First-principles data

r²SCAN gives trigonal Ba3Y2OsO9 (P-3m1) a ⟨q_Bader⟩(Ba) of 1.58 e, a ⟨q_Bader⟩(Y) of 2.18 e, a ⟨q_Bader⟩(Os) of 2.57 e and a ⟨q_Bader⟩(O) of -1.30 e.
r²SCAN+rVV10 predicts that rhombohedral BiMnSe2 (R-3m) has an electric field gradient (EFG) Vzz at bismuth nuclei of 54.2 ×10²¹ V/m², an EFG asymmetry (Bi) of 0.00, a magnitude of CQ(Bi) of 553 MHz, a highest NQR transition frequency for Bi of 92.1 MHz, an electric field gradient (EFG) Vzz at manganese nuclei of -0.43 ×10²¹ V/m² and an EFG asymmetry (Mn) of 0.00.